Simulation summary

r²SCAN run on Pd2CuAu [R3m] finished: avg. Im ε_inter for λ from 800 to 2500 nm = 33
r2SCAN+rVV10 run on C12H16Cl4N2Pd [C2/m] finished: electron effective mass m_e* at 6° from c = 4.8 m0, electron effective mass along [010] = 6.0 m0
r²SCAN run on Pd8Au [I4/mmm] finished: D(E_F) = 1.53 per eV per atom
r²SCAN run on KRh(SeO4)2 [R-3] finished: EFG V_zz (K) = 2.23 ×10²¹ V/m², K-site field-gradient asymmetry parameter = 0.00, magnitude of the K quadrupole coupling constant = 3.26 MHz, highest-frequency K NQR line = 1.63 MHz, EFG V_zz (Rh) = -3.01 ×10²¹ V/m², Rh-site field-gradient asymmetry parameter = 0.00